DFT results

AcLaS4, slab model of the (010) surface, approximately 8 Å thick, indexed in the ordered unit cell, with Lu on the outermost Ac sites by SOGGA → E_vac − E_CBM 3.47 eV
InGa5P6 in P-4m2 by HSEsol → calculated width of the largest electronic gap close to EF 2.087 eV, calculated HOMO-LUMO energy gap ΔEHL 2.087 eV